Compound, Space group, Method, Formation energy from the elements [eV/atom]
Hf3BN5, P2/m, DFT-r2SCAN, -1.65
GeSe5V2, "P2_1/m, No. 11", r2SCAN+rVV10, -0.69
NaMn(SO4)2, C2/m, r2SCAN+U, -1.80
Ti2W8Mn5, P42/mnm, DFT-r2SCAN, 0.03